transition-state theory on HSE06-D3(BJ)//r²SCAN+rVV10 predicts that the reaction F* + MoOCl4 → Cl* + MoOFCl3 on amorphous HfO2 with 6.7 F per nm² (1.19 nm² cell, gas at 10 Pa) (remark: r2SCAN+rVV10 missed its lab check on sticking probabilities; one patch of a glass that a learned potential made; the slab has a lower form; with estimated vibrations) has an Arrhenius activation energy for reaction from the adsorbed state (250 °C) of 1.27 eV, a base-10 logarithm of the unimolecular rate constant from the adsorbed state in s⁻¹ at 250 °C of 0.6, a log10 kr (reverse reaction, kr in s⁻¹) at 250 °C of 2.8 and a log10 of the reactive uptake coefficient at 250 °C of -1.3.